DFT results

TaIr$_4$Ge (P2$_1$/m) by r2SCAN => shear modulus of elasticity 152 GPa, elastic modulus (E) 391 GPa
PdSbSe (P213) by r2SCAN => shear modulus of elasticity 35 GPa, elastic modulus (E) 94 GPa
Mg$_2$NiF$_6$ (P4$_2$/mnm) by r2SCAN => shear modulus of elasticity 51 GPa, elastic modulus (E) 132 GPa
LiPt$_2$ (P$\bar{3}$m1) by r²SCAN+rVV10 => shear modulus of elasticity 70 GPa, elastic modulus (E) 184 GPa
Ca$_2$FeCrO$_5$ (Pmc2$_1$) by r²SCAN+U => shear modulus of elasticity 69 GPa, elastic modulus (E) 177 GPa
Zn$_2$AlO$_3$F (P4$_1$) by r2SCAN => shear modulus of elasticity 63 GPa, elastic modulus (E) 167 GPa
Sr$_3$Te$_2$Br$_2$ (R$\bar{3}$m) by r²SCAN+rVV10 => shear modulus of elasticity 12 GPa, elastic modulus (E) 30 GPa
BaAu$_2$SnSe$_4$ (I222) by r2SCAN => shear modulus of elasticity 10 GPa, elastic modulus (E) 27 GPa
ZrZnAl$_{22}$As$_{24}$ (P3m1) by r2SCAN => shear modulus of elasticity 40 GPa, elastic modulus (E) 102 GPa
Pb$_2$ZnSi$_2$O$_7$ (Fddd) by r2SCAN => shear modulus of elasticity 31 GPa, elastic modulus (E) 81 GPa
Mg$_3$Cr$_2$F$_{12}$ (P2$_1$2$_1$2) by r2SCAN => shear modulus of elasticity 45 GPa, elastic modulus (E) 113 GPa
K$_2$Ag$_3$Cd (P6$_3$/mmc) by r²SCAN+rVV10 => shear modulus of elasticity 12 GPa, elastic modulus (E) 33 GPa
Li$_{10}$Co(AsO$_4$)$_4$ (Pm) by r²SCAN+U => shear modulus of elasticity 36 GPa, elastic modulus (E) 92 GPa
ZnGe$_2$P$_2$ (I4$_1$/amd) by r2SCAN => shear modulus of elasticity 52 GPa, elastic modulus (E) 128 GPa
aluminum phosphate (AlPO$_4$) (I4$_1$/a) by r2SCAN => shear modulus of elasticity 43 GPa, elastic modulus (E) 105 GPa; vs experiment: AlPO4 (α-quartz type, P3121): shear modulus 33.02 GPa (298 K, Hill average from single-crystal constants, ultrasonic pulse)
Sc$_{35}$GeN$_{32}$ (P4mm) by r2SCAN => shear modulus of elasticity 136 GPa, elastic modulus (E) 326 GPa